First-principles data

formula; case; theory; remark; result
baddeleyite-type hafnium oxide; Y-Y pair (Y_Hf–Y_Hf), charge -1, spin 1/2, about C1 symmetry, nucleus: O with 3 Hf at 2.05 to 2.16 Å, 2.63 Å from the atom with the most spin; r²SCAN on HSE06 geometries; a lower, rearranged state exists; "¹⁷O quadrupolar coupling constant C_Q -1.96 MHz; Voronoi spin population of the atom 0.118 electrons"
gaseous SiH3(OtBu); name: (tert-butoxy)silane; binary-encounter-Bethe (BEB) theory on G0W0 levels//ωB97X-D3(BJ); not checked against measurements; "total EI cross section (12 eV) 0.214 Å²; total EI cross section (15 eV) 1.71 Å²; total EI cross section (20 eV) 5.66 Å²; total EI cross section (30 eV) 11.5 Å²; total EI cross section (50 eV) 16.3 Å²; total EI cross section (70 eV) 17.3 Å²"
reaction of adsorbed Rh(CH2CHCH2) with adsorbed O to give adsorbed Rh and adsorbed CH2CH(CH2)O on the (100) surface of rhodium; -; RPBE//rev-vdW-DF2; this method puts whole depositions too far uphill; surface reaction energy ΔE, each adsorbate in its own cell 0.56 eV
reaction Ru(C2H5)Cp(CO)2* → Ru(C2H5)Cp(CO)* + CO* on Ru(10-15) precovered with 4.1 C2H5 per nm²; slab area 1.69 × 10⁻¹⁴ cm² per cell; rev-vdW-DF2; "this method missed its lab check on clean surfaces' barriers; any barrier to entering the layer is left out"; saddle-point energy with respect to the gaseous reactant -1.78 eV